At the r2SCAN+rVV10 level, polar Pca2₁ ZrO<sub>2</sub> with cation-site fractions of 6.25% Sc and 6.25% V (zero pressure, one Zr<sub>28</sub>Sc<sub>2</sub>V<sub>2</sub>O<sub>64</sub> SQS) shows an average anion off-centering along the polar direction, relative to the fluorite sites of 0.224 Å.